β-Si3N4(0001) with 6.0 OH and 6.0 NH per nm², carrying the product of O-H* + Ru(EtCp)2 → O-Ru(EtCp)* + EtCpH, reaction Ru(EtCp)* + H2 → RuH(EtCp)* + H* (with that H on an atom that held the fragment), 1.50 nm² cell, gas at 10 Pa by transition-state theory on optB88-vdW//r2SCAN+rVV10 (remark: not checked against measurements; includes a rearrangement of the surface; the slab has a lower form) => Arrhenius activation energy at 250 °C, relative to the adsorbed state 1.00 eV, log10 of the surface reaction rate constant relative to the adsorbed state, k in s⁻¹, T = 250 °C 3.1, log₁₀ of the forward reaction rate per surface site (s⁻¹) at 250 °C, back reaction ignored -3.8
α-cristobalite SiO2(101) with a single-silanol surface concentration of 4.9 × 10¹⁴ cm⁻², reaction O-SiH(NMe2)2* + NH2 → O-Si(NMe2)2* + NH3 (hydrogen abstraction by a radical; following O-H* + SiH(NMe2)3 → O-SiH(NMe2)2* + HNMe2; the grafted Si is bonded to one O of the surface), 1.63 nm² surface cell by rev-vdW-DF2//r2SCAN+rVV10 (remark: not checked against measurements; depends by tenths of an eV on whether the radical is hydrogen-bonded; depends on whether the radical takes a hydrogen bond) => Ea (from the adsorbed state) -0.06 eV, ETS relative to the separated reactants -0.45 eV, reverse barrier from the adsorbed products 0.95 eV, overall Ea (max. rise from any state to a later state, incl. desorption) 0.55 eV
wurtzite-type AlN with lithium substituted on 12.5% and hafnium on 25% of the cation sites, zero stress, one Al30Hf12Li6N48 special quasirandom structure (SQS), single-domain by DFT (LDA) (remark: not checked against measurements) => second-order elastic constant C11 277 GPa, second-order elastic constant C12 140 GPa, second-order elastic constant C13 128 GPa, second-order elastic constant C33 140 GPa, second-order elastic constant C44 105 GPa
pseudomorphic Ni on Rh(110) by rev-vdW-DF2 (remark: the same calculation in r2SCAN+rVV10 missed its lab check on wetting; two layers have merged into one denser, buckled layer) => layer 3 addition energy per atom, relative to the equilibrium bulk metal 0.03 eV
SiF2I2* dissociation to SiF2I* + I* on Si-terminated PtSi(011) (cell axes ordered b < a < c) by rev-vdW-DF2 (remark: this method missed its lab check; the barrier may be too low, as DFT didn't follow the whole path) => activation energy (Ea) relative to the adsorbed reactant state 0.21 eV, ETS − E(gas-phase reactant) -0.28 eV
gas-phase ion-pair formation e⁻ + ZnMe(iBu) → Zn(iBu)⁺ + CH3⁻ + e⁻ by PBE0-D3(BJ)//ωB97X-D3(BJ) (remark: not checked against measurements) => thermochemical threshold at 0 K 9.79 eV
gas-phase reaction In(OtBu) → In + OtBu by a collision-limit estimate on ωB97M-V//PBE0-D3(BJ) (remark: not checked against measurements; spin-orbit coupling is treated only roughly) => upper-limit estimate of log10(k∞ / s⁻¹) at T = 200 °C -21.2, upper-limit estimate of log10(k∞ / s⁻¹) at T = 300 °C -14.7, upper-limit estimate of log10(k∞ / s⁻¹) at T = 400 °C -10.1
B2 RuTi by RPBE + Boltzmann transport with electron-phonon scattering (remark: the same calculation in r2SCAN missed its lab check on Hall coefficients for a constant mean free path) => initial slope dρ_H/dB of the ordinary Hall resistivity at 295 K (negative if electron-like) 9.20 ×10⁻¹⁰ m³/C, phonon-limited μH(295 K) 160 cm²/Vs
a shorted capacitor of polar (Pca21) HfO2 (001) between Mo-ended MoN(0001) electrodes, 8 cation planes thick, NiAs-type MoN strained to fit the film, abrupt single-domain model, polarization counted from cubic fluorite, at the interface that the polarization points away from by r2SCAN+rVV10 (remark: not checked against measurements; the electrode is strained by up to 5.7%) => interfacial separation (outermost film cations to first electrode plane) 2.72 angstrom, buckling of the interfacial electrode plane 0.26 angstrom, net Bader charge on the half of the electrode adjacent to the interface 3.61 e/nm², mean Bader charge on the outermost oxygen atoms of the film -1.25 e, Δz_max of the film's O beyond its outermost cations 1.75 angstrom
BHF2 adsorbed on W(110) by r2SCAN+rVV10//rev-vdW-DF2 (remark: the same calculation in rev-vdW-DF2 missed its lab check) => adsorption energy ΔE_ads (exothermic negative) -1.56 eV, formation energy taking HF(g), BH3(g) and H2(g) as reference states -4.57 eV
perovskite modification of KNbO3, (001) layer biaxially strained by -3%, P4mm space group, pseudocubic a axis no longer than b by DFT (PBEsol) (remark: not checked against measurements) => mean Nb polar displacement along the a axis 0.000 angstrom, avg. Nb polar shift ∥ b 0.000 angstrom, polar displacement parallel to c averaged over niobium sites 0.256 angstrom
single titanium atom adsorbed on the Si-terminated (111) facet of TiSi2 in the C54 phase, top atoms shifted to the lowest form found in the cut's own cell, with a the shortest axis and c the longest by PBEsol + transition-state theory with r2SCAN vibrations (remark: the same calculation in r2SCAN missed its lab check on pure metals' adatoms; a lower path may exist; the path runs obliquely to this direction) => lg D_defect (D in cm²/s, 300 °C, along [-110]) -18.7, log10 [δ_sD_s (cm³/s)] along [-110], 100 °C, stoichiometric compound -46.6, log10 [δ_sD_s (cm³/s)] along [-110], 300 °C, stoichiometric compound -34.2, log10 [δ_sD_s (cm³/s)] along [-110], 400 °C, stoichiometric compound -30.8
bare Pt(111) slab, reaction [C2H3O2]* + HfCl4 → Cl* + [C2H3O2]HfCl3* at a full inhibitor layer of acetic acid (bound by AcOH → C2H3O2* + ½ H2; 7.2 per nm²), 1.67 nm² surface unit cell by optB88-vdW//r2SCAN+rVV10 (remark: not checked against measurements; an inhibitor lifts off the surface, over an unknown barrier; an unconfirmed saddle; includes a rearrangement of the surface) => TS energy relative to separated reactants -0.64 eV
LaF3(0001) slab, ligand transfer F* + SiCl4 → Cl* + SiFCl3, which hands Cl to a top La atom (originally bonded to 9 F; already with 2 Cl in place of as many F), surface unit cell of 1.33 nm² by HSE06-D3(BJ)//r2SCAN+rVV10 (remark: r2SCAN+rVV10 missed its lab check on barriers; a higher saddle may lie on the way; other bonds change too) => intrinsic activation energy (relative to the adsorbed reactant) 0.59 eV, TS energy relative to separated reactants -0.17 eV, reverse barrier from the adsorbed products 1.22 eV, overall activation barrier including product desorption (maximum energy increase from any state to a subsequent one) 0.75 eV
In-Ga-Zn oxide (amorphous, 1:3:2 metal atomic ratio), O atom (bonded to 1 In, 1 Ga and 1 Zn at 1.85 to 2.08 Å) (the lower in coupling of 2 such), defect-free, melt-quenched sample 4 by HSE06 on r2SCAN geometries (remark: such values missed their lab check; a learned potential made the glass) => ¹⁷O quadrupolar coupling constant C_Q 4.33 MHz
slab model of the orthorhombic Pca21 Hf0.5Zr0.5O2 (001) surface (free-standing, 6 cation layers), 3 OH⁻ attached to the positive polar surface and 3 H⁺ to the negative one per 53 Å², 1×2 in-plane supercell, polar c axis, Hf planes alternating with Zr planes by HSE06 on r2SCAN+rVV10 geometries (remark: not checked against measurements; sensitive to the arrangement of H; the k-mesh can miss a band edge) => electron affinity χ of the positively poled surface, referenced to the bulk conduction band minimum 2.41 eV, bulk-referenced electron affinity (negative polarization face) 1.69 eV
pair of neutral Cu and Ta atoms in vacuum, lowest state identified, atoms colliding head-on, vs. initial relative kinetic energy by scalar-relativistic PBE0 (remark: not checked against measurements) => distance of closest approach at 300 eV 0.856 angstrom, distance of closest approach at 1000 eV 0.648 angstrom, distance of closest approach at 3000 eV 0.4735 angstrom
ordered Ga0.125Al0.875N (space group Cm), B_{i} center, alloy with an ordered atomic arrangement by r2SCAN with HSE06 band edges (remark: a lower state may be missing; an unsure finite-size correction; such peaks were too low in GaN) => emission maximum assuming radiative electron capture by a center of charge +3 1.84 eV
an isolated pair of neutral Zr and Xe atoms, lowest electronic state found, classical scattering by the repulsive part of the potential, by centre-of-mass energy by scalar-relativistic ωB97M-V (remark: not checked against measurements) => cross section for momentum transfer at an energy of 100 eV 5.99 Å², cross section for momentum transfer at an energy of 300 eV 3.64 Å², cross section for momentum transfer at an energy of 1000 eV 1.93 Å², cross section for momentum transfer at an energy of 3000 eV 1.03 Å²
wurtzite GaN containing 16.7 at.% boron relative to total cations, (0001) epitaxial film, biaxial strain of 0%, alloy modelled by one Ga40B8N48 SQS, spatially uniform P reversal passing through hexagonal BN-like layers by HSE06 on r2SCAN+rVV10 geometries => calculated electronic band gap (at the transition state) 3.20 eV
the gas-phase reaction SiI4 + H2S → SiI3(SH) + HI by transition-state theory on r2SCAN-D4//PBE0-D3(BJ) (remark: not checked against measurements; the barrier from the reactants' complex may be much higher) => base-10 logarithm of the per-molecule reaction rate in s⁻¹ at 200 °C and p(co-reactant) = 100 Pa -10.2, base-10 logarithm of the per-molecule reaction rate in s⁻¹ at 300 °C and p(co-reactant) = 100 Pa -7.8, base-10 logarithm of the per-molecule reaction rate in s⁻¹ at 400 °C and p(co-reactant) = 100 Pa -6.2
polar orthorhombic ZrO2 doped with 6.25% Al (cation-site basis) with both compensating (1.56%) and uncompensated (3.12%) vacancies on the O sites, unstressed, disorder represented by a single Zr30Al2O61 quasirandom cell by DFT (LDA) (remark: not checked against measurements) => calculated electronic band gap (counting any defect levels) 0.68 eV
monoclinic gallium oxide, Ge_{Ga}–O_{i} pair, most stable geometry for each charge state by DFT (r2SCAN) (remark: the pair may not be bound; the supercell may bias an open shell's anisotropy; not checked against measurements) => lowest principal elastic dipole moment at charge +2 and EF = Ev (positive sign: defect expands the lattice) 5.7 eV, elastic dipole tensor, middle principal component, q = +2, EF at VBM, positive if the defect expands the lattice 9.5 eV, highest elastic dipole principal value for the defect with charge +2, Fermi level at the top of the valence band (expansion positive) 14.5 eV
O-covered Ir(111) (0.25 ML, fcc sites, 2×2), C atom (bonded to H and 2 C, and to Ir of the surface; C-C 1.49 to 1.54 Å, C-surface Ir 2.10 Å) of intact adsorbed pyrrole, surface concentration Γ = 0.98 nm⁻² by r2SCAN on r2SCAN+rVV10 geometries (remark: a bond of the surface opens) => ground-state Bader charge of C -0.10 e, Q_Bader of C (final state, incl. core-hole charge) -1.02 e, ΔN_Bader of the adsorbate (core-hole state minus ground state, overestimates charge transfer) 0.85